Calculated properties

transition structure for formation of MoO₂ClF and SiCl₃F via gas-phase ligand exchange of MoO₂F₂ with SiCl₄, via the spin-singlet route by ωB97X-D3(BJ) -> d(Si–F) of the forming bond 1.77 angstrom, MBO of the forming Si–F bond 0.68
an intermediate of the gas-phase ligand exchange PtF6 + SiH3N(CH3)2 → Pt(N(CH3)2)F5 + SiH3F, triplet, whose only reacting bonds are the old Pt-F and the new Si-F by ωB97X-D3(BJ) -> separation of the silicon and fluorine atoms between which the reaction forms a bond 1.69 angstrom, Mayer bond order of the Si–F bond formed in the reaction 0.78
protolytic elimination of HF from SiF₄ + CH₃CH₂OH to form SiF₃OCH₂CH₃ in the gas phase by ωB97X-D3(BJ) -> length of the reacting Si–F bond in the first reactant 1.57 angstrom, Mayer bond order (MBO) of the reactive Si–F bond in the first reactant 1.20, Hirshfeld charge of Si in the first reactant 0.69 e, r(H-O) for the reacting bond of reactant 2 0.96 angstrom, Mayer bond order of the second reactant's reacting hydrogen–oxygen bond 0.98
exit-channel complex of the protolysis SiF₂(NH₂)₂(g) + NH₃(g) → SiF(NH₂)₃(g) + HF(g), multiplicity: singlet by ωB97X-D3(BJ) -> scissile Si–F bond distance 3.42 angstrom, Mayer bond order of the reaction's scissile Si–F bond 0.02, scissile H–N bond distance 1.66 angstrom, Mayer bond order of the reaction's scissile H–N bond 0.16, separation of the silicon and nitrogen atoms between which the reaction forms a bond 1.75 angstrom, Mayer bond order of the Si–N bond formed in the reaction 1.06